Calculated properties

## ZnO (wurtzite), Co content 8.33% of cation sites, σ = 0, Zn44Co4O48 SQS (one configuration), homogeneous P reversal, wurtzite → h-BN-like → inverted wurtzite
r2SCAN+rVV10 results
volume per cation at the transition state: 22.40 Å^3
c/a ratio at the transition state: 1.305

## non-polar orthorhombic (Pbcn) ZrO2 with Se on 3.12% of the anion sites, stress-free, Zr32O62Se2 cell
r2SCAN+rVV10 results
volume per cation site: 37.42 Å^3

## zinc and zirconium co-doped GaN, hexagonal BN-like polymorph with planarity enforced, 16.7% and 16.7% of cation sites respectively, epitaxially strained to the (0001) plane of the wurtzite phase at 0% biaxial strain, single Ga32Zn8Zr8N48 SQS
r2SCAN+rVV10 results
volume per cation site: 23.14 Å^3
c-to-a ratio: 1.533
mean in-plane stress (tensile positive): -16.0 GPa

## polar Pca2₁ phase of ZrO2 with 12.5 cat.% Gd and F on 6.25% of anion sites, zero stress, one Zr28Gd4O60F4 SQS supercell, coherent switching path through the t-phase
r2SCAN+rVV10 results
remark: the tetragonal structure is distorted; 4f levels left out
volume per cation at the transition state: 34.99 Å^3
calculated VBM–CBM gap (at the transition state): 4.46 eV

## Si/C co-substituted wurtzite Al0.67Sc0.33N (4.17% of cation sites Si, 4.17% of anion sites C), σ = 0, Al30Sc16Si2C2N46 SQS (one configuration), homogeneous P reversal, wurtzite → h-BN-like → inverted wurtzite
r2SCAN+rVV10 results
volume per cation at the transition state: 21.87 Å^3
c/a ratio at the transition state: 1.270
calculated VBM–CBM gap (at the transition state): 1.38 eV

## polar Pca2₁ phase of HfO2 with 12.5 cat.% Gd and F on 6.25% of anion sites, fully relaxed, one Hf28Gd4O60F4 SQS, uniform shift-across (SA) switching path through Pbcm, O passing through the cation planes
r2SCAN+rVV10 results
remark: 4f levels left out
volume per cation at the transition state: 33.55 Å^3
calculated VBM–CBM gap (at the transition state): 4.69 eV

## polar Pca2₁ phase of Hf0.25Zr0.75O2 with 6.25 cat.% Ga and compensating vacancies on 1.56% of O sites, fully relaxed, single Zr23Hf7Ga2O63 SQS
r2SCAN+rVV10 results
volume per cation site: 33.55 Å^3
average anion off-centering along the polar direction, relative to the fluorite sites: 0.240 Å

## non-polar orthorhombic (Pbcn) Hf0.5Zr0.5O2 with La on 3.12% of the cation sites and H on 1.56% of the anion sites, stress-free, one quasi-random Zr16Hf15LaO63H cell
r2SCAN+rVV10 results
volume per cation site: 36.73 Å^3

## polar orthorhombic (Pca21) Hf0.5Zr0.5O2 with Er on 6.25% of the cation sites and compensating vacancies on 1.56% of the O sites, (001) film at +2% biaxial strain, one quasi-random Hf15Zr15Er2O63 cell, uniform polarization reversal through the tetragonal structure
r2SCAN+rVV10 results
remark: the tetragonal structure is no minimum here, so the path may pass by others; 4f levels left out
volume per cation at the transition state: 34.90 Å^3
calculated VBM–CBM gap (at the transition state): 4.23 eV

## antipolar o-HfO2 (Pbca) with 6.25% of cation sites occupied by Y and 6.25% by P, fully relaxed, single Hf28Y2P2O64 SQS
r2SCAN+rVV10 results
volume per cation site: 33.52 Å^3

## zinc-blende-type Al0.67Sc0.33N alloyed with Ca and Ti at cation fractions of 8.33% and 8.33%, respectively, fully relaxed, single Al24Sc16Ti4Ca4N48 SQS
r2SCAN+rVV10 results
volume per cation site: 24.63 Å^3

## zinc-blende-type ZnO alloyed with Li and Al at cation fractions of 25% and 25%, respectively, fully relaxed, single Zn24Li12Al12O48 SQS
r2SCAN+rVV10 results
volume per cation site: 21.74 Å^3

## wurtzite GaN co-doped with Zn (8.33% of cation sites) and Sn (8.33% of cation sites), σ = 0, Ga40Zn4Sn4N48 SQS (one configuration), homogeneous P reversal, wurtzite → h-BN-like → inverted wurtzite
r2SCAN+rVV10 results
volume per cation at the transition state: 22.87 Å^3
c/a ratio at the transition state: 1.425
calculated VBM–CBM gap (at the transition state): 1.33 eV

## rock salt AlN with Be on 4.17% of the cation sites and Zr on 4.17% of the cation sites, stress-free, one quasi-random Al44Be2Zr2N48 cell
r2SCAN+rVV10 results
volume per cation site: 16.83 Å^3

## polar Pca2₁ orthorhombic ZrO2, (101)-oriented film under +2% epitaxial (biaxial) strain, coherent switching by the shift-across (SA) path through Pbcm
r2SCAN+rVV10 results
volume per cation at the transition state: 34.21 Å^3
calculated VBM–CBM gap (at the transition state): 4.47 eV

## polar Pca2₁ phase of HfO2 with 6.25 cat.% Ba and compensating vacancies on 3.12% of O sites, (111) film, +2% epitaxial strain, one Hf30Ba2O62 SQS supercell
r2SCAN+rVV10 results
volume per cation site: 34.30 Å^3
average anion off-centering along the polar direction, relative to the fluorite sites: 0.216 Å
mean in-plane stress (tensile positive): 3.1 GPa